Simulation summary

Q: What does PBEsol on r²SCAN+rVV10 geometries give for (Y, Al) co-substituted perovskite BaTiO3 (6 Y on Ba sites and 6 Al on Ti sites per 8 formula units) (one quasi-random cell, stress-free, space group Cc, pseudocubic axes a ≤ b ≤ c) (remark: not checked against measurements)?
A: The ⟨Z*aa⟩ of O is -2.53 e, the mean Born effective charge Z*bb of O is -2.49 e and the average c-axis Born charge of oxygen is -2.49 e.

Task: estimate the PBEsol on r²SCAN+rVV10 geometries result for GdScO3 (perovskite) ((110) film at 0% biaxial strain, space group P-1, pseudocubic axes a ≤ b) (remark: not checked against measurements).
Answer: ⟨Z*aa⟩ of O -2.71 e, mean Born effective charge Z*bb of O -2.48 e and average c-axis Born charge of oxygen -2.71 e

Q: What does PBEsol on r²SCAN+rVV10 geometries give for Ruddlesden-Popper Sr4Ti3O10 with 2 K_Sr + 2 Ta_Ti in a supercell of 2 formula units (lowest arrangement found, stress-free, space group C2, the ideal Ruddlesden-Popper cell's axes a ≤ b) (remark: not checked against measurements; the Ruddlesden-Popper cell can't hold tilts that may lower it)?
A: The ⟨Z*aa⟩ of O is -2.99 e, the mean Born effective charge Z*bb of O is -2.99 e and the average c-axis Born charge of oxygen is -2.62 e.

Q: What does PBEsol on r²SCAN+rVV10 geometries give for (Ca, Zr) co-substituted perovskite BaTiO3 (4 Ca on Ba sites and 4 Zr on Ti sites per 8 formula units) (one quasi-random cell, stress-free, space group P1, pseudocubic axes a ≤ b ≤ c) (remark: not checked against measurements)?
A: The ⟨Z*aa⟩ of O is -2.92 e, the mean Born effective charge Z*bb of O is -2.88 e and the average c-axis Born charge of oxygen is -2.72 e.